DFT results

Calculations on Mg on Al's site in Ni2Al3 (space group P-3m1) (the lowest of the inequivalent sites) with r2SCAN meta-GGA yield a q_Bader(Mg) of 1.57 e, a local magnetic moment on Mg of 0 μ_B, an Ω_rel of 4.3 Å3, a shortest Mg-Ni interatomic distance of 2.50 Å and a shortest Mg-Al interatomic distance of 2.74 Å.
Calculations on substitutional magnesium on the gallium site neighboring substitutional nitrogen on the arsenic site in zincblende GaAs (charge -1, atom: Mg with 1 N at 2.12 Å and 3 As at 2.62 Å, part of the defect) with r2SCAN meta-GGA yield a ground-state Bader charge of Mg of 1.57 e.
Calculations on substitutional magnesium on the zirconium site in ZrSi2 (space group Cmcm, orthorhombic) with r2SCAN meta-GGA yield a q_Bader(Mg) of 1.66 e, a local magnetic moment on Mg of 0 μ_B, an Ω_rel of 0.8 Å3 and a shortest Mg-Si interatomic distance of 2.73 Å.